Zr3Ta4C7 (space group R3m, no. 160) | vdW-DF-cx (remark: doubtful: it includes the strain energy of another functional's geometry) | heat of formation -0.88 eV per atom
SrAg4Ge3 (space group P4/mmm, no. 123) | optB88-vdW | heat of formation -0.14 eV per atom
Cd2OSe (space group I-42d, no. 122) | DFT (LDA) (remark: doubtful: it includes the strain energy of another functional's geometry) | heat of formation -0.80 eV per atom
Y2Zn2Cu (space group C2/m, no. 12) | DFT-r2SCAN | heat of formation -0.35 eV per atom
Si2N2O (space group Cmc21) | SevenNet-l3i5+D3(BJ) (machine-learned potential) | heat of formation -1.73 eV per atom; vs lab value: formation enthalpy -887.5 kJ/mol (sinoite, 298.15 K)
NbSnTe4 (space group C2/m, no. 12) | DFT (LDA) (remark: doubtful: it includes the strain energy of another functional's geometry) | heat of formation -0.23 eV per atom
K2RbAsF6 (space group Fm-3m) | DFT-r2SCAN | heat of formation -2.60 eV per atom
Cu8Al3 (space group C2/m) | TM (remark: doubtful: it includes the strain energy of another functional's geometry) | heat of formation -0.19 eV per atom
C10H10Au2Cl2N2S2 (space group P-1) | SCAN+rVV10 (remark: doubtful: it includes the strain energy of another functional's geometry) | heat of formation -0.09 eV per atom
MoRuCoSi3 (space group Pmm2, no. 25) | WC (remark: doubtful: it includes the strain energy of another functional's geometry) | heat of formation -0.32 eV per atom
Zr3InN2 (space group P6_3/mmc, no. 194) | PET-OMAD-S (machine-learned potential) | heat of formation -1.49 eV per atom
VPd2Au (space group R-3m, no. 166) | MS-B86bl (remark: doubtful: it includes the strain energy of another functional's geometry) | heat of formation -0.18 eV per atom
Mg2ScIn3 (space group Cmmm, no. 65) | MACE-MPA-0 (machine-learned potential) | heat of formation -0.25 eV per atom
LaTaN2O (space group P3_221, no. 154) | MACE-MPA-0 (machine-learned potential) | heat of formation -2.06 eV per atom
HfNb2Si3Ge3 (space group C2, no. 5) | AM05 (remark: doubtful: it includes the strain energy of another functional's geometry) | heat of formation -0.57 eV per atom
Hf5Cd4Al (space group P4/mmm, no. 123) | DFT-PBEsol | heat of formation -0.11 eV per atom